crystal & symmetry & method & result \\
\hline
Tl(H$_2$)(SeH) & P2$_1$/c & r2SCAN+rVV10 & hole band mass in a direction inclined at 22° to [100] 1.4 m₀; b-axis hole effective mass 1.7 m₀; effective hole mass 18° away from the [101] direction 2.5 m₀ \\
CaAl$_2$SiO$_6$ & P1 & r²SCAN & effective hole mass 3° away from the [10−1] direction 6.8 m₀; valence-band hole effective mass at an angle of 28° to the reciprocal axis a* 33 m₀ \\
K$_2$CdPb & Cmcm & r²SCAN & a-axis hole effective mass 0.34 m₀; effective mass of holes in the c direction 0.81 m₀; b-axis hole effective mass 2.3 m₀ \\
SrCaI$_4$ & P2/m & r2SCAN+rVV10 & a-axis hole effective mass 0.45 m₀; effective mass of holes in the c direction 1.9 m₀; b-axis hole effective mass 1.9 m₀ \\